Computed values

With PET-MAD-S 1.6+D3(BJ) (machine-learned potential), we obtain for HgZnSTe (Cm, monoclinic) a Voigt–Reuss–Hill shear modulus of 17.20 GPa, an E_VRH of 46.58 GPa, a highest Γ-point phonon frequency of the simulation cell of 261.3 1/cm, a ν_H of 0.354, a longitudinal sound velocity v_l (polycrystalline) of 3.379 km s⁻¹ and a transverse sound velocity v_t of the polycrystalline aggregate of 1.607 km s⁻¹. Calculations on a neutral vacant Sr site (site 2 of 2) in Sr4FeSbO8 (Cmmm, orthorhombic) (supercell of 28 atoms) with PBEsol+DMFT (remark: not the ground state) yield a largest persistent d-electron local moment in the paramagnet of 3.863 Bohr magnetons and a maximum equal-time d-shell moment of 3.979 Bohr magnetons. With HSE06, we obtain for the (001) surface of Ge2Si (P21, monoclinic) (hydrogen-terminated film, 11.7 Å thick) a theoretical minimum vertical band gap of 1.848 eV and a γ (relative to bulk and molecular H2) of 0.345 J/m2. In experiments on MgSe (zincblende, F-43m), the band gap is 4.0 eV. With LAK, we obtain for rock-salt MgSe (Fm-3m) a theoretical energy band gap of 2.6 eV.